Simulation summary

Rh (space group Fm-3m), atomic Cl_ads on the (111) face, unreconstructed vicinal (332), close-packed B-type steps (triangular microfacet), terrace width 12.3 Å, one Cl per 8.0 Å of step length, Cl at a step site bound to 2 step-edge Rh by DFT-PBEsol → vertical position with respect to the bulk-terminated step edge (positive upward) 1.59 Å, signed horizontal distance from the ideal, unrelaxed step edge (downhill positive) 0.81 Å, nearest Cl–Rh separation 2.31 Å